DFT results

compound; space group; method; volume [Å³ per atom]
BaInSn; P-6m2, No. 187; DFT (r2SCAN); 35.3
GaSeI; R3m, No. 160; HSE06+D3; 28.8
Pd5PbSi; P4/mmm, No. 123; DFT (r2SCAN); 16.2
CaHg6Cl8; R-3; r²SCAN+rVV10; 32.6
GaGeSbO6; P312, No. 149; hybrid DFT (HSE06); 10.2
CaBeB; Pmma, No. 51; r²SCAN+rVV10; 14.7
CaB2C2; Pbcn; DFT (r2SCAN); 11.2
Y2AsTe; R-3m; r²SCAN+rVV10; 26.7